Within rVV10, PtNO2F6 [Cmmm] is found to have a heat of formation of -1.07 eV per atom. BaBiO3 [R3] was studied in DFT (r2SCAN), where its heat of formation equals -1.90 eV per atom. HgMg2SSe2 [P3m1] was studied in r2SCAN+D3(BJ)+SOC, where its heat of formation equals -1.12 eV per atom. Within DFT-LDA, Pb3MoO6 [R-3] (remark: doubtful: it includes the strain energy of another functional's geometry) is found to have a heat of formation of -1.79 eV per atom.